Computed values

isotropic Eliashberg theory in PBEsol, with spin-orbit coupling run on Ba3Pd6In5 [Immm] finished: isotropic Migdal–Eliashberg critical temperature including the spin-orbit interaction = 0.4 K
isotropic Eliashberg theory in PBEsol, with spin-orbit coupling run on Ta2Ru3Pd3 [Pmmm] finished: isotropic Migdal–Eliashberg critical temperature including the spin-orbit interaction = 0.0 K